* MgZn₅O₆ (space group #156), point defect V_{O}⁰ (site 1 of 6), 36-atom cell, from the pure elements: PW91 defect formation enthalpy ΔHf 4.1 eV
* ScInSi₂O₇ (space group #5), point defect Liᵢ⁰, 33-atom cell, from the pure elements: PET-OMat-S (machine-learned potential) defect formation enthalpy ΔHf -0.5 eV
* rock-salt ScN (space group Fm-3m), neutral Sc vacancy, 32-atom cell, N-rich: PBEsol defect formation enthalpy ΔHf 5.5 eV
* KSc₃VP₄ (space group #215), point defect v_{V}⁰, 36-atom cell, from the pure elements: LDA defect formation enthalpy ΔHf 1.4 eV